Computed values

Within DFT (PBE), W₂MoSi₃Ge₃ (space group C2) is found to have an energy of mixing from W2MoSi6 and W2MoGe6 in the C222 structure of 34.58 meV/atom.
Within r2SCAN+D3(BJ)-ATM, W2MoSiGe5 (space group C2) is found to have an energy of mixing from W2MoSi6 and W2MoGe6 in the C222 structure of 18.60 meV/atom.